clean Pd(111), surface Pd atom (bonded to 9 Pd, and to W of the adsorbate; 0.1 Å below the adsorbate-free surface's top heavy atom; one of 2 alike) beside the adsorbed product of the step WCl5 → WCl4* + Cl*, coverage 0.95 per nm²
functional: r2SCAN+rVV10
remark: the product may have lower forms
shortest bond length Pd-Pd: 2.67 Å
longest bond length Pd-Pd: 2.89 Å
bond length Pd-W (to the adsorbate): 2.48 Å